At the HSE06 ΔSCF on r²SCAN geometries level, a Ga atom (with a share of the trapped electrons; neighbours O at 1.86, 1.87 and 1.88 Å; nearest metal Zn at 2.54 Å; 1.76 Å from the defect) at an O vacancy (charge 0; the missing O was bonded to 2 Ga and 1 Zn; nearest metals Zn at 1.6 Å, Ga at 1.8 Å, Ga at 1.8 Å, Zn at 3.2 Å and In at 3.4 Å) in a-InGaZnO₄ model prepared by cooling at 270 K/ps (remark: not checked against measurements; a learned potential made the glass) shows a core-level Ga 2p binding-energy shift (relative to its element's mean in the defect-free film) of -0.25 eV.

According to rev-vdW-DF2, Mo(N(CH3)2)4 adsorbed on Si-terminated hexagonal MoSi2(10-11) (remark: this method missed its lab check on binding energies) has a harmonic free energy of adsorption at 10 Pa (200 °C) of -0.51 eV, a harmonic free energy of adsorption at 10 Pa (300 °C) of -0.13 eV and a harmonic free energy of adsorption at 10 Pa (400 °C) of 0.26 eV.

According to HSE06-D3//r²SCAN+rVV10, SiHMe3 adsorbed on chlorinated monoclinic HfO2(-111), with 2.3 terminal Cl and 6.9 bridging Cl per nm² (coverage 0.76 per nm², intact) (remark: not checked against measurements) has an adsorption energy (negative if bound) of -0.53 eV.

According to harmonic transition-state theory on optB88-vdW//rev-vdW-DF2, dissociation of adsorbed BH into B* and H* on Mo(110) at a B precoverage of 23.2 nm⁻² (1.12 nm² of surface per periodic cell) (remark: the same calculation in rev-vdW-DF2 missed its lab check on clean surfaces' barriers) has a log10 of the forward rate constant in s⁻¹ (200 °C) of 12.2, a log10 of the forward rate constant in s⁻¹ (300 °C) of 12.3, a log10 of the forward rate constant in s⁻¹ (400 °C) of 12.4 and a log10 of the backward rate constant in s⁻¹ (300 °C, per site at unit coverages) of 8.9.

At the DFT-r2SCAN level, the CsCl-type RuAl Σ3 (111)[11̄0] symmetric tilt boundary with Ti replacing Ru (with 1.62 solute atoms per square nanometre) shows a shortest Ti-Ru distance of 2.27 Å, a shortest Ti-Al distance of 2.65 Å, a Bader charge of the Ti solute of 1.18 e and an expansion normal to the boundary, relative to the clean one of 0.02 Å.

At the rev-vdW-DF2 level, Ir(CH₂CHCH₂)(CH₂CHCH)/Ir(211) (remark: this method missed its lab check) shows a formation energy (against Ir(s), CH4(g) and H2(g)) of 3.38 eV.

According to HSE06-D3(BJ)//r²SCAN+rVV10, the reaction O-H* + GeMe4 → O-GeMe3* + CH4 (first ligand exchange) on α-cristobalite SiO2(101) with 4.9 single silanols per nm² (1.63 nm² cell) (remark: r2SCAN+rVV10 missed its lab check on barriers) has an activation barrier (from the adsorbed state) of 1.72 eV, a transition-state energy (relative to the separated reactants) of 1.21 eV, a reverse barrier (from the adsorbed products) of 2.56 eV and an overall barrier (largest rise from any state to a later one, desorption included) of 1.72 eV.

At the ωB97M-V//ωB97X-D3(BJ) level, the gas-phase reaction SnFI⁻ → SnF + I⁻ (remark: not checked against measurements) shows a dissociation energy at 0 K of 1.32 eV.

At the DFT-r2SCAN level, the (W_Hf + Oᵢ) complex in monoclinic ordered Hf₀.₅Zr₀.₅O₂ in #7 (+2 charge state, polar o-phase, Hf and Zr ordered on alternate (001) planes, O site with O–Zr = 2.04–2.16 Å (×2) and O–Hf = 2.13 Å (×1)) shows a Bader charge of Zr (one atom 2.7 Å from the defect's centre) of 2.67 e, a Bader charge of Zr (one atom 2.9 Å from the defect's centre) of 2.67 e, a Bader charge of O (one atom 3.1 Å from the defect's centre) of -1.22 e, a Bader charge of O (one atom 3.2 Å from the defect's centre) of -1.31 e, a Bader charge of O (one atom 3.3 Å from the defect's centre, the lower in value of 2 sorts there) of -1.34 e and a Bader charge of O (one atom 3.3 Å from the defect's centre, the higher in value of 2 sorts there) of -1.27 e.

At the optB88-vdW//rev-vdW-DF2 level, the N adatom on the Al-terminated (110) surface of γ-TiAl (remark: the same calculation in rev-vdW-DF2 missed its lab check) shows a formation energy (against NH3(g) and H2(g)) of -1.39 eV.

According to transition-state theory on r²SCAN+rVV10, HfI4 adsorbed on a full inhibitor layer of butanal (bound by butanal → C4H7O* + ½ H2; 3.8 per nm²), less one molecule per cell, on clean Ru(0001) (cell footprint 1.57 nm²) (remark: not checked against measurements; with estimated vibrations) has a Arrhenius activation energy of molecular desorption (250 °C) of 2.51 eV, a log10 of the prefactor of molecular desorption in s⁻¹ (250 °C) of 18.5, a log10 of the rate constant of molecular desorption in s⁻¹ (150 °C) of -11.4, a log10 of the rate constant of molecular desorption in s⁻¹ (250 °C) of -5.6 and a log10 of the rate constant of molecular desorption in s⁻¹ (350 °C) of -1.8.

According to r²SCAN+rVV10, P21/c Hf₀.₅Zr₀.₅O₂ with 6.25% of the cations replaced by Pb, charge-balanced by O vacancies at 3.12% site concentration (zero pressure, one Hf₁₅Zr₁₅Pb₂O₆₂ SQS) has a mean static permittivity (at fixed strain) of 19.8, a lowest principal static permittivity (at fixed strain) of 16.7, a middle principal static permittivity (at fixed strain) of 21.1 and a highest principal static permittivity (at fixed strain) of 21.8.

At the ωB97M-V/SMD//B3LYP-D4 level, the aqueous cleavage of the Si-H bond of Si(OSiH3)3-H (a cluster model of silicon's native oxide) by OH⁻ with N(CH3)4⁺ (1 M pre-complexed etchant, +3 explicit H2O, associative route) (remark: this method missed its lab check; the change with temperature is unreliable) shows a Gibbs energy barrier at 80 °C (largest rise from the reactants or any minimum reached first) of 55.8 kJ/mol and a log10 of the Eyring rate per bond in s⁻¹ (80 °C, 1 mol/L of preassociated etchant) of 4.6.

At the r²SCAN+rVV10 on r²SCAN geometries level, the recoil ejection of NH4 from the surface of β-Si3N4(0001) with 6.0 NH2 and 6.0 NH per nm², then modified (added HCl: 2.7 per nm²) (kick along the outward normal to the group NH4 as a whole, which has no covalent bonds to the surface and whose N lies 1.01 Å below the highest atom, 1.50 nm² cell at 0 K) (remark: not checked against measurements; it's an ion on the surface but leaves neutral, so this includes moving an electron) shows a frozen-atom removal energy (to take neutral NH4 far away with every atom frozen) of 5.82 eV.

At the r²SCAN+rVV10 level, a shorted capacitor of polar (Pca21) Hf0.5Zr0.5O2 (001) between CoAl(110) electrodes (8 cation planes thick, ordered alloy, CsCl-type CoAl strained to fit the film, abrupt single-domain model, polarization counted from cubic fluorite, polarized from bottom to top, with one O moved from the film's outermost layer into the electrode at the top interface, one per 79 Å², neutral cell, planes counted from the interface that the polarization points away from) (remark: not checked against measurements; the electrode is strained by up to 6.9%) shows an out-of-plane polar cation-anion offset in cation plane 2 of 0.31 Å, an out-of-plane polar cation-anion offset in cation plane 3 of 0.32 Å, an out-of-plane polar cation-anion offset in cation plane 4 of 0.32 Å, an out-of-plane polar cation-anion offset in cation plane 5 of 0.33 Å, an out-of-plane polar cation-anion offset in cation plane 6 of 0.33 Å and an out-of-plane polar cation-anion offset in cation plane 7 of 0.33 Å.

At the DFT-r2SCAN level, an O atom (bonded to 4 Zn; 3.42 Å from the defect) at an O vacancy holding two H (charge +2; as one H on metal and a hydroxyl; the missing O was bonded to 1 In and 3 Zn; nearest metals Zn at 1.9 Å, Zn at 2.2 Å, In at 2.3 Å, Zn at 2.8 Å and Zn at 3.1 Å) in amorphous oxide of In and Zn in the atomic ratio 1:5 (remark: such values missed their lab check; a learned potential made the glass) shows a quadrupole coupling C_Q of ¹⁷O of -2.21 MHz and a field-gradient asymmetry η of 0.26.

According to PBEsol ΔSCF on r²SCAN+rVV10 geometries, a C atom (bonded to 3 H and C; one of 2 alike) of intact adsorbed AlMe2(OiPr) on clean Rh(111) (at a coverage of 1.01/nm²) (remark: not checked against measurements; partly dissociated, with a bond stretched by over 18%; at best metastable, as a reacted form is lower) has a core-level C 1s binding-energy shift (relative to C bonded to 3 H and C in gaseous AlMe2(OiPr), after adding the adsorbate-free surface's work function) of -0.83 eV.

At the LAK + Landauer transport level, the Σ17 (410)[001] symmetric tilt grain boundary in rock-salt TiN (remark: the same calculation in r2SCAN missed its lab check on pure metals' clean boundaries) shows a specific resistance of 2.76 fΩ m², a mean electron reflection probability of 76.4 % and a Landauer conductance per area of 0.2768 ×10¹⁵ S/m².

At the ωB97M-V//r²SCAN+rVV10 with a CCSD(T) cluster correction level, the etch step (*Si)SiF3 + HF(g) → *SiH + SiF4(g) (HF breaking the last Si-Si back bond; once the site has reacted with 2 F2) on F-terminated Si(111) with one F per top-layer Si atom (simulation cell with a 1.15 nm² cross-section parallel to the surface) (remark: r2SCAN+rVV10 missed its lab check on barriers; a lower path may exist; an adsorbed atom starts beneath the surface) shows an activation barrier (from the adsorbed state) of 1.88 eV, a transition-state energy (relative to the separated reactants) of 1.65 eV, a reverse barrier (from the adsorbed products) of 3.96 eV and an overall barrier (largest rise from any state to a later one, desorption included) of 1.88 eV.

At the HSE06 on r²SCAN geometries level, a Zn atom (bonded to 4 O; 2.83 Å from the defect) at interstitial H (charge +1; as a hydroxyl; nearest metals Ga at 2.4 Å, Zn at 2.6 Å, Zn at 2.8 Å, Ga at 2.8 Å and In at 3.0 Å) in non-crystalline In–Ga–Zn oxide with [In]:[Ga]:[Zn] = 1:1:2 (remark: such values missed their lab check; a learned potential made the glass) shows a quadrupole coupling C_Q of ⁶⁷Zn of 20.0 MHz.

At the HSE06-D3(BJ)//r²SCAN+rVV10 level, the reaction O-H* + HfCl4 → O-HfCl3* + HCl on amorphous Si₂N₂O surface model with NH₂, OH and NH groups at respective areal densities of 1.7, 3.4 and 3.4 nm⁻² (cell footprint 1.18 nm²) (remark: r2SCAN+rVV10 missed its lab check on barriers; its edge-sharing tetrahedra may be unusually reactive; one patch of a glass that a learned potential made; the saddle may be that of another motion; the slab has a lower form) shows a transition-state energy (relative to the separated reactants) of -1.07 eV.

At the DFT-r2SCAN level, a Zn atom (bonded to 4 O at 1.95 to 2.17 Å) in non-crystalline In–Ga–Zn oxide with [In]:[Ga]:[Zn] = 5:1:3 (melt-quench model no. 4, without defects) (remark: such values missed their lab check; a learned potential made the glass) shows a quadrupole coupling C_Q of ⁶⁷Zn of 29.3 MHz and a field-gradient asymmetry η of 0.45.

According to rev-vdW-DF2, rhombohedral tungsten hexachloride (WCl₆) in #148 (remark: has imaginary modes) has a highest phonon frequency, without LO-TO splitting of 392 cm-1, a zero-point energy of 0.033 eV/atom and a vibrational entropy at 298 K per mole of formula units of 253.4 J/(mol K).

According to r²SCAN+rVV10 with HSE06 band edges, Auᵢ in indium(III) arsenide (InAs) (best-case growth conditions for incorporation, μ_Au = 0 eV with the elemental standard state as zero) (remark: a lower state may be missing; not checked against measurements) has a formation energy with Fermi level at valence band top (charge +1) of 1.07 eV and a formation energy with Fermi level in mid gap of 1.28 eV.

According to transition-state theory on rev-vdW-DF2//r²SCAN+rVV10, the reaction Hf(NEtMe)4 → Hf(NEtMe)3* + NEtMe* (Hf(NEtMe)4 = tetrakis(ethylmethylamido)hafnium) at a full inhibitor layer of butanethiol (bound by BuSH → C4H9S* + ½ H2; 6.1 per nm²) on bare Cu(111) (1.48 nm² cell, gas at 10 Pa) (remark: not checked against measurements; a higher saddle may lie on the way; a product has no bond to the surface, and might desorb; a surface atom is drawn up, over an unknown barrier; from a constrained structure, not a true saddle; includes a rearrangement of the surface; the product can fall back, so it assumes a further step that takes 1 s; the top may be a constrained point on the way into the layer; with estimated vibrations) has a log10 of the net rate per site in s⁻¹, ignoring competing reactions (150 °C) of -33.3, a log10 of the net rate per site in s⁻¹, ignoring competing reactions (250 °C) of -30.1 and a log10 of the net rate per site in s⁻¹, ignoring competing reactions (350 °C) of -27.9.

According to ωB97M-V//ωB97X-D3(BJ), the gas-phase reaction HfF(NH₂)⁻ → Hf(NH₂) + F⁻ (remark: not checked against measurements) has a dissociation energy at 0 K of 3.85 eV.

At the PBE0-D3(BJ)//ωB97X-D3(BJ) level, the gas-phase reaction Hf(CH3)2Cp2 + SiH3OH → Hf(OSiH3)(CH3)Cp2 + CH4 (second reactant: a molecular model of a lone silanol, in its smallest model; surface modeled: silica) (remark: not checked against measurements) shows an activation enthalpy at 298 K (from separated reactants, singlet path) of 9.5 kJ/mol.

At the binary-encounter-Bethe (BEB) theory on Hartree-Fock orbitals with an ωB97M-V threshold level, gaseous Zn(NEtMe) (name: (ethylmethylamido)zinc) (remark: not checked against measurements) shows an electron-impact ionization rate coefficient (Maxwellian electrons, kT = 2 eV) of 7.8e-16 m³/s, an electron-impact ionization rate coefficient (Maxwellian electrons, kT = 3 eV) of 4.4e-15 m³/s, an electron-impact ionization rate coefficient (Maxwellian electrons, kT = 5 eV) of 2.2e-14 m³/s and an electron-impact ionization rate coefficient (Maxwellian electrons, kT = 10 eV) of 1e-13 m³/s.

At the harmonic transition-state theory on r²SCAN+rVV10//rev-vdW-DF2 level, the reaction chain-C6* → CCCCC* + C* on Al/Co-terminated CoAl(110) (chain-C6: a chain of bare carbon atoms) (remark: the same calculation in rev-vdW-DF2 missed its lab check on barriers; the slab's lower magnetic state isn't used) shows a log10 of the forward rate constant in s⁻¹ (200 °C) of -0.4, a log10 of the forward rate constant in s⁻¹ (300 °C) of 1.8, a log10 of the forward rate constant in s⁻¹ (400 °C) of 3.4 and a log10 of the backward rate constant in s⁻¹ (300 °C, per site at unit coverages) of 1.8.

At the r²SCAN+rVV10 level, an adsorbed Ir monomer on the half-monolayer (2×1) phase of O on W(110) (O in threefold hollow sites) (remark: this method missed its lab check on barriers) shows a hopping diffusion barrier in the easiest direction of 1.296 eV and a hopping diffusion barrier in the second easiest direction of 2.574 eV.

According to HSE06 at r²SCAN's lattice, the (C_O + Ca_Ga) complex in beta-gallium(III) oxide in #12 (charge 0, at a 6-fold site of Ga and a 3-fold site of O, C1 symmetry, local vibrational mode: the only one, mainly a stretch of O-C) (remark: its lab check passed, but had no case like this) has a harmonic wavenumber of 1047 cm-1.

According to CCSD(T)//PBE0-D3(BJ), the gas-phase reaction GeH3(NiPr2) → GeH3 + NiPr2 (remark: not checked against measurements) has a bond dissociation enthalpy at 298 K of 291.5 kJ/mol.